1. Au4Ag4La3 (Immm): r2SCAN minimum Ag–Au interatomic distance 2.70 Å, minimum La–Au interatomic distance 3.20 Å
2. TcCa4N5 (I4): r2SCAN minimum Tc–N interatomic distance 1.77 Å, minimum Ca–N interatomic distance 2.32 Å
3. Ca5Ga3 (I4/mcm): r2SCAN d_NN(Ga–Ga) 2.44 Å, minimum Ca–Ga interatomic distance 3.17 Å
4. NiBiCaO5 (P21/c): r²SCAN+U minimum Ni–O interatomic distance 1.83 Å, minimum Bi–O interatomic distance 2.07 Å, minimum Ca–O interatomic distance 2.22 Å
5. La3Ta2O2N5 (I4/mmm): r2SCAN minimum Ta–N interatomic distance 1.98 Å, minimum Ta–O interatomic distance 2.23 Å, minimum La–O interatomic distance 2.35 Å, minimum La–N interatomic distance 2.59 Å
6. VO2 (P21/c): r²SCAN+U minimum V–O interatomic distance 1.74 Å
7. MnIrSb6 (C2/m): r²SCAN+rVV10 minimum Ir–Sb interatomic distance 2.63 Å, minimum Mn–Sb interatomic distance 2.67 Å
8. C18H22CuN4O8S2 (P-1): r²SCAN+rVV10 minimum N–H interatomic distance 1.02 Å, minimum H–C interatomic distance 1.08 Å, minimum C–O interatomic distance 1.22 Å, d_NN(C–C) 1.38 Å, minimum O–S interatomic distance 1.46 Å, minimum N–Cu interatomic distance 1.99 Å
9. Rb3Cu2NiF9 (C2): r²SCAN+U minimum Cu–F interatomic distance 1.89 Å, minimum Ni–F interatomic distance 1.97 Å, minimum Rb–F interatomic distance 2.82 Å
10. RuMgK2H6 (P-3m1): r2SCAN minimum Ru–H interatomic distance 1.73 Å, minimum Mg–H interatomic distance 2.04 Å, minimum K–H interatomic distance 2.76 Å
11. Eu2Ba2SbAsO (I4mm): r²SCAN+rVV10 minimum Eu–O interatomic distance 2.45 Å, minimum Ba–O interatomic distance 2.78 Å, minimum Eu–As interatomic distance 3.23 Å, minimum Eu–Sb interatomic distance 3.38 Å
12. FeHf (Pm-3m): r2SCAN minimum Hf–Fe interatomic distance 2.71 Å
13. RbZn(HSeO3)2Cl (P2/c): r2SCAN minimum H–O interatomic distance 1.00 Å, minimum Se–O interatomic distance 1.68 Å, minimum Zn–O interatomic distance 2.02 Å, minimum Zn–Cl interatomic distance 2.30 Å, minimum Rb–O interatomic distance 2.97 Å
14. CoTa4As (P4/mcc): r2SCAN d_NN(As–As) 2.52 Å, d_NN(Co–Co) 2.52 Å, minimum Ta–Co interatomic distance 2.56 Å
15. Al7CuLa2 (P-4m2): r2SCAN d_NN(Al–Al) 2.56 Å, minimum Cu–Al interatomic distance 2.56 Å, minimum La–Al interatomic distance 3.30 Å
16. MgInGaSn (F-43m): r2SCAN minimum Ga–Sn interatomic distance 3.12 Å, minimum Mg–In interatomic distance 3.12 Å